Calculated properties

## AlNb4C2P [P-6m2]
HSE06 results
E_form: -0.81 eV atom⁻¹

## Li3RhO4 [Cmmm], +1% biaxial strain in the (010) plane
PBEsol+DMFT results
theoretical electronic band gap: 0.00 eV

## Au4Ca2Ba2As3P [Cm]
r2SCAN results
E_form: -1.04 eV atom⁻¹

## wurtzite aluminium arsenide [P63mc]
PET-MAD-S 1.6 (machine-learned potential) results
E − EZB: 8.41 meV atom⁻¹